## Hg2SrZnO4 in P2/m
HSE results
density: 7.666 g cm⁻³
avg. NN distance rNN: 2.040 Å
mean nearest-neighbour (NN) distance of zinc for a coordination number of 6: 2.218 Å
mean nearest-neighbour (NN) distance of strontium for a coordination number of 6: 2.467 Å